First-principles data

1. single adatom of Ru on W(110) with one quarter of its top-layer sites taken by Pd: r²SCAN+rVV10 (remark: not checked against measurements; a lower route may have been missed; a lower site may have been missed; the added element's arrangement is assumed) hopping diffusion barrier in the easiest direction 1.488 eV, barrier for exchange with a surface atom 1.525 eV
2. single Cl adatom on the Cu(111) surface: r²SCAN+rVV10 (remark: this method missed its lab check on barriers) hopping diffusion barrier in the easiest direction 0.085 eV
3. adsorbed Cu monomer on a pseudomorphic Rh double layer on Ru(0001): DFT (PBEsol) (remark: not checked against measurements; the added element's arrangement is assumed) hopping diffusion barrier in the easiest direction 0.116 eV
4. single Mo atom adsorbed on Mo(211): DFT (PBEsol) (remark: the same calculation in r2SCAN+rVV10 missed its lab check on barriers) hopping diffusion barrier in the easiest direction 0.636 eV, hopping diffusion barrier in the second easiest direction 2.361 eV, barrier for exchange with a surface atom 1.199 eV
5. single adatom of Ru on Ta(110) with one quarter of its top-layer sites taken by Ag: RPBE (remark: not checked against measurements; the added element's arrangement is assumed) hopping diffusion barrier in the easiest direction 1.516 eV, barrier for exchange with a surface atom 1.368 eV
6. isolated Nb adatom on the bare TiN(100) surface: r²SCAN+rVV10 (remark: this method missed its lab check on barriers; the program warned about an electronic state) hopping diffusion barrier in the easiest direction 0.408 eV
7. adsorbed Mo monomer on Ir(111) stretched biaxially by 1.5%: RPBE (remark: not checked against measurements) hopping diffusion barrier in the easiest direction 0.584 eV
8. a single Ni adatom on two layers of pseudomorphic Ni on Co(0001): RPBE (remark: not checked against measurements; the added element's arrangement is assumed) hopping diffusion barrier in the easiest direction 0.082 eV